r²SCAN+rVV10 predicts that monoclinic LaGaSe2 in Pm, #6 (T = 300 K) has a median mean free path of heat-carrying phonons of 28 nm, a median speed of heat-carrying phonons of 2.3 km s⁻¹ and a median τ_ph (heat carriers) of 11 ps.